{"formula": "Nb(110) surface, no adsorbates or surface termination groups", "case": "reaction N2H4 → NHNH2* + H* (dissociative adsorption), 1.23 nm² supercell", "xc": "r²SCAN+rVV10", "remark": "this method missed its lab check on barriers", "barrier height referenced to the adsorbed state [eV]": 0.37, "transition-state energy relative to the separated reactants [eV]": -1.36, "reverse activation barrier E_a(rev) [eV]": 1.71}
{"formula": "decomposition of adsorbed cyclo[CH(O)CHCH2CH2CHCH] to adsorbed 1,3-cyclohexadiene and adsorbed O on Rh(100)", "case": "chd: 1,3-cyclohexadiene", "xc": "r²SCAN+rVV10//rev-vdW-DF2", "remark": "not checked against measurements", "Δ_rE for separately adsorbed species [eV]": -0.70}
{"formula": "clean monoclinic HfO2(001) surface", "case": "C atom (in C5HF6O2; bonded to 3 F and C; C-F 1.32 to 1.41 Å, C-C 1.56 Å) of reacted hexafluoroacetylacetone (enol) (split into C5HF6O2 (on Hf and O) and H (on O)), surface concentration Γ = 0.95 nm⁻²", "xc": "r²SCAN ΔSCF on r²SCAN+rVV10 geometries", "remark": "not checked against measurements; the surface is metastable, as it has a lower form; other products may be lower", "initial-state part of the C 1s shift (relative to C bonded to 3 F and C in gaseous Hhfac, 1.32, 1.34, 1.35 and 1.54 Å from its heavy neighbours) [eV]": -0.07}
{"formula": "4H-SiC", "sg": "P63mc", "case": "Nb on Si's site, 4H polytype, charge -1, spin 1, on the quasi-cubic site of Si, about C3v symmetry, nucleus: Si with 4 C at 1.83 to 1.90 Å, 3.13 Å from the atom with the most spin, mean of 6 alike", "xc": "PBEsol on HSE06 geometries", "net spin within the atom's Voronoi cell [electrons]": 0.021}
{"formula": "amorphous In-Zn mixed oxide with a molar In-to-Zn ratio of 5:1", "case": "O atom (bonded to 3 In and 1 Zn; 3.00 Å from the defect) at interstitial H (charge -1; as H on metal; nearest metals In at 1.8 Å, In at 1.9 Å, Zn at 2.2 Å, Zn at 3.5 Å and In at 3.5 Å)", "xc": "DFT (r2SCAN)", "remark": "such values missed their lab check; a learned potential made the glass; usually not the lowest form at this charge; the sign means little, as η is near 1", "¹⁷O C_Q [MHz]": 1.42, "η (EFG)": 0.90}
{"formula": "bare (110)-oriented Mo", "case": "band of the symmetric C-H stretch of CH3 bonded to C (2 modes per cell) at the reacting site after the step AlMe2(OiPr) → AlMe(OiPr)* + Me*, 1.1 nm² surface cell", "xc": "r²SCAN+rVV10", "remark": "such values missed their lab check in r2SCAN+rVV10; the product may have lower forms", "ω_harm (lowest mode of the band) [cm-1]": 2992, "highest harmonic frequency in the band [cm-1]": 3008}
{"formula": "silicon dangling bond with two O back-bonds and one Si back-bond near the SiO2/Si(111) interface", "case": "1.4 Å into the amorphous SiO2 from interface 1, total charge 0, reaction: Si• + HCl → Si-Cl + H", "xc": "r²SCAN+rVV10", "remark": "one path at one site in one model; the released atom ends up bonded, not free; the start was held apart, and is no minimum; the path dips below its start; not checked against measurements", "reaction energy [eV]": -1.30}
{"formula": "α-quartz SiO2(0001) with 9.7 geminal silanols per nm²", "case": "etch step (*O)SiF3 + HF(g) + NH3(g) → *OH + NH3(g) + SiF4(g) (HF breaking the last Si-O back bond, with NH3 as the proton's relay; once the site has reacted with 1 HF), 1.44 nm² cell", "xc": "r²SCAN+rVV10", "remark": "a proton is already shared or passed in the adsorbed state", "zero-point-energy correction to the reactant co-adsorption energy before reaction [eV]": 0.21}
{"formula": "Pd2Al3", "sg": "P-3m1", "case": "free-standing 1.2 nm diameter [2-1-10] nanowire, 30 atoms per repeat, as Al18Pd12, 300 K, current along the wire", "xc": "PBEsol + non-self-consistent spin-orbit coupling on rescaled r²SCAN geometries", "remark": "not checked against measurements", "Sharvin conductance at a Fermi-level offset of -0.2 eV [G₀]": 7.55, "Sharvin conductance at a Fermi-level offset of -0.1 eV [G₀]": 6.69, "Sharvin conductance at a Fermi-level offset of +0.1 eV [G₀]": 7.59, "Sharvin conductance at a Fermi-level offset of +0.2 eV [G₀]": 7.28}
{"formula": "adsorbate-free GaP(110)", "case": "reaction Zn (adatom) + Ga (top layer) → Zn (top layer) + Ga (adatom) (an adatom's exchange into the top layer), 1.25 nm² supercell", "xc": "r²SCAN+rVV10", "remark": "not checked against measurements", "reverse activation barrier E_a(rev) [eV]": 1.42}
{"formula": "amorphous Ga-Zn oxide (Ga:Zn = 2:1)", "case": "O atom (neighbours Ga at 1.83 Å (which has 4 O), Zn at 1.87 Å (3 O), Ga at 1.87 Å (5 O); 2.49 Å from the defect) at interstitial H (charge -1; as H on metal; nearest metals Ga at 1.6 Å, Zn at 1.9 Å, Ga at 3.0 Å, Ga at 3.3 Å and Ga at 3.6 Å)", "xc": "HSE06 on r²SCAN geometries", "remark": "such values missed their lab check; a learned potential made the glass; usually not the lowest form at this charge; includes a lasting rearrangement of the glass", "¹⁷O C_Q [MHz]": 4.46, "η (EFG)": 0.27}
{"formula": "the gas-phase protolysis TaBr3Cl2 + HCl → TaBr2Cl3 + HBr", "xc": "PBE0-D3(BJ)//ωB97X-D3(BJ)", "remark": "the same calculation in ωB97M-V missed its lab check on activation energies", "activation enthalpy ΔH‡ at 298 K for the singlet pathway from isolated reactants [kJ/mol]": 4.9}
{"formula": "amorphous In-Ga oxide (In:Ga = 1:5)", "case": "Ga atom (bonded to 4 O at 1.82 to 1.88 Å), defect-free, quenched sample 6", "xc": "HSE06 on r²SCAN geometries", "remark": "such values missed their lab check; a learned potential made the glass; the sign means little, as η is near 1", "⁷¹Ga quadrupolar coupling constant C_Q [MHz]": -13.3}
{"formula": "low-density a-InGaZnO4 model with ρ = 5.53 g·cm⁻³", "case": "O atom (bonded to 1 Ga and 2 Zn; 3.10 Å from the defect) at an O vacancy holding one H (charge -1; as H on metal; the missing O was bonded to 1 Ga and 2 Zn; nearest metals Zn at 1.2 Å, Zn at 1.8 Å, Ga at 1.9 Å, Zn at 3.3 Å and Ga at 3.8 Å)", "xc": "DFT (r2SCAN)", "remark": "such values missed their lab check; a learned potential made the glass; it may ionize in a larger cell; metals trap two of the electrons, and in HSE06 such forms are almost never as stable as charge +1", "¹⁷O C_Q [MHz]": 5.18, "η (EFG)": 0.68}
{"formula": "a single Mo adatom on monolayer 1T-SnS2", "xc": "rev-vdW-DF2", "remark": "the same calculation in r2SCAN+rVV10 missed its lab check on metal adatoms", "adsorption energy referenced to the isolated gas-phase atom (negative if bound) [eV]": -5.646}
{"formula": "the gas-phase oxidative addition PtCl2(CO) + GeH4 → PtH(GeH3)Cl2(CO)", "xc": "ωB97X-D3(BJ)", "remark": "a species has a lower, rearranged form; the bond is only partly broken in the product", "reaction entropy ΔS_r (298 K, 1 bar) [J/(mol K)]": -141.1, "reaction zero-point energy change ΔE_ZPE [kJ/mol]": 9.3}
{"formula": "H atom adsorbed on the Al-terminated NiAl(100) surface", "xc": "optB88-vdW//rev-vdW-DF2", "remark": "the same calculation in rev-vdW-DF2 missed its lab check", "reaction energy of formation from gaseous H2 [eV]": -0.56}
{"formula": "Al(CH3)3 adsorbed on the Al-terminated Al3Ta(110) surface pre-covered by 5.7 I nm⁻²", "case": "supercell area of 1.4 nm²", "xc": "RPBE//rev-vdW-DF2", "remark": "a rough estimate, and no saddle", "molecular penetration barrier of the covering layer, gas-phase reference [eV]": 1.68}
{"formula": "adsorbate-free Ta (110) facet", "case": "surface Ta atom (bonded to H and 10 Ta, and to Si of the adsorbate; 0.1 Å above the adsorbate-free surface's top heavy atom; Ta-Ta 2.85 to 3.37 Å, Ta-adsorbate Si 2.93 Å; one of 2 alike) beside reacted Si2H6 (split into H2Si2 (on Ta) and 4 × H (on Ta)), surface concentration Γ = 0.81 nm⁻²", "xc": "r²SCAN+rVV10", "remark": "other products may be lower", "d(Ta–H) [angstrom]": 2.05}
{"formula": "polar orthorhombic ZrO2 (space group Pca2_1) with 6.25% of the cations replaced by V and 3.12% of the anions replaced by N", "case": "zero stress, single Zr30V2O62N2 SQS cell, homogeneous polarization switching with polar and spacer layers interchanged", "xc": "r²SCAN+rVV10", "remark": "this method missed its lab check; real films switch at far lower fields", "intrinsic switching field from the maximum slope of the energy path, forward [MV/cm]": 8.0, "ideal coercive field from the steepest point of the switching energy profile, backward [MV/cm]": 3.8}
{"formula": "rhombohedral AlLaO3", "case": "carbon-on-lanthanum substitution (C_La), using elemental reference phases for the atomic chemical potentials", "xc": "rev-vdW-DF2 with HSE06 band edges", "remark": "not checked against measurements", "defect formation energy with E_F halfway between the VBM and CBM [eV]": 10.66, "thermodynamically stable charge state at E_F = E_VBM + E_g/2 [e]": 1}
{"formula": "SiCl4 adsorbed on Ru/Si-terminated CsCl-type RuSi(110) precovered with 2.1 tmm per nm²", "case": "0.97 nm² cell, tmm: trimethylenemethane", "xc": "rev-vdW-DF2", "adsorbate net charge from Bader charge analysis [e]": -0.06, "work-function difference between the surface with and without the adsorbate [eV]": -0.03, "highest adsorbate normal-mode frequency (harmonic approximation) [cm-1]": 587}
{"formula": "F-43m GaP with [Cd_Ga] = 1.5×10²¹ cm⁻³ (6.25% of Ga sites)", "case": "neutral dopants in a periodic supercell, undoped r2SCAN lattice parameters, without SOC", "xc": "HSE06 on r²SCAN geometries", "remark": "not checked against measurements", "band velocity renormalization v/v_undoped at the Fermi surface (corrected for Brillouin-zone folding)": 0.96, "retained spectral weight (unfolded band, Fermi surface) [%]": 75, "Cd-projected weight of the band at E_F [%]": 6.0, "pre-doping band weight on the replaced atom at E_F [%]": 1.8}
{"formula": "bare Ru(0001)", "case": "band of the skeletal bend at N bonded to two C and two Ru (mixed with the skeletal bend at Ru bonded to N and 9 Ru; the 3rd highest in wavenumber of 3 such; one mode per cell) at the reacting site before the step NMe2* → MeN=CH2* + H* (earlier: NMe2 is adsorbed alone), 1.0 nm² cell", "xc": "r²SCAN+rVV10", "weight of the assigned motion in the band [%]": 43}
{"formula": "bare Pt(111)", "case": "surface Pt atom (bonded to 9 Pt, and to C of the adsorbate; 0.1 Å above the adsorbate-free surface's top heavy atom; one of 5 alike) beside the adsorbed product of the step W(CO)5* → W(CO)4* + CO* (earlier: W(CO)6 dissociates at its bond to CO), coverage 0.94 per nm²", "xc": "r²SCAN on r²SCAN+rVV10 geometries", "remark": "the program warned about the relaxation's electronic state; the product may have lower forms", "initial-state Bader charge of Pt (no core hole) [e]": 0.05, "net Bader charge of the core-ionized platinum atom, core-hole charge included [e]": 0.10, "spread of the Pt 4f7/2 initial-state shifts across like atoms (highest minus lowest) [eV]": 0.11}
{"formula": "a-InGaZnO (In:Ga:Zn = 1:4:1) with one O atom replaced by F", "case": "where the host O had bonds of 1.91 Å to Ga, 1.92 Å to Zn and 2.44 Å to In", "xc": "HSE06 (relaxed in HSE06)", "remark": "a learned potential made the glass; not checked against measurements; one site in one model", "Fermi level, counted upwards from the conduction band minimum, at which the ion takes two electrons and parts into a neutral O vacancy and a distant ion (charge +1) [eV]": 0.36}
{"formula": "the reaction Ir(MeCp)(cod)* → Ir(cyclo[CCH2CH2CHCHCH2CH2CH])(MeCp)* + H* on Ir(211) precovered with 5.5 H per nm²", "case": "1.82 nm² cell, cod: 1,5-cyclooctadiene", "xc": "RPBE//rev-vdW-DF2", "remark": "the barrier may be far too high, as the path may not begin at the reactant's lowest pose; it binds differently on the clean surface", "transition-state energy relative to that on the clean surface, both referenced to the gas phase [eV]": 1.86}
{"formula": "diamond-cubic Ge", "case": "substitutional magnesium (Mg_Ge), at the measured lattice, charge -1, spin 1/2, about Cs symmetry, nucleus: Ge with 4 Ge at 2.45 Å, 3.89 Å from the atom with the most spin", "xc": "hybrid DFT (HSE06)", "remark": "not fully relaxed; probably depends on the cell's size; sensitive to the k-mesh", "net spin within the atom's Voronoi cell [electrons]": 0.029, "PAW-sphere s spin population of the atom [electrons]": 0.001, "integrated p spin density inside the atomic PAW sphere [electrons]": 0.018, "integrated d spin density inside the atomic PAW sphere [electrons]": 0.001}
{"formula": "WC", "sg": "P-6m2", "case": "P migration by the interstitial mechanism, at rest P takes a site of C and pushes that atom out", "xc": "PBEsol on rescaled r²SCAN geometries", "remark": "not checked against measurements; the small cell strains the interstitial, raising its energy; the small cell strains the saddle, raising its energy; the barrier within one plane is at rougher settings; one hop wasn't confirmed by a DFT saddle, so a barrier may be higher", "diffusion barrier in the (001) plane without zero-point correction [eV]": 1.80, "ZPE-corrected (001) in-plane migration barrier (ZPE from r2SCAN) [eV]": 1.78}
{"formula": "freestanding anatase (I41/amd) TiO2 (100) slab with 8 cation layers", "case": "2×1 surface cell, 72 Å², top and bottom faces each with 2 substitutions of 2 Cl for one O", "xc": "PBEsol on r²SCAN+rVV10 geometries", "remark": "not checked against measurements", "specific surface energy (mean of both faces, relative to the crystal and free HCl and H2O at 0 K) [J m⁻²]": 0.24, "ΔE per O → 2 Cl exchange vs. the bare slab (HCl in, H2O out, negative if favorable) [eV]": -1.007, "magnitude of the vacuum-level offset between the two faces [eV]": 0.00}
{"formula": "single Sb adatom at a close-packed step of V(110)", "xc": "DFT (PBEsol)", "remark": "not checked against measurements", "E_ads(step foot) relative to the gas-phase atom (negative = exothermic) [eV]": -5.602}
{"formula": "Se-doped InN (P63mc, 6.25% of N sites substituted, 2.0×10²¹ cm⁻³)", "case": "periodic neutral impurities, r2SCAN lattice of the undoped host", "xc": "DFT (r2SCAN)", "remark": "not checked against measurements", "mean Δa/a_0 (free cell) [%]": 1.515, "Δc/c upon cell relaxation [%]": 1.942, "relative linear expansion perpendicular to c expected on cell optimization [%]": 1.302, "dopant-induced linear strain normalized to dopant density [Å3]": 7.56}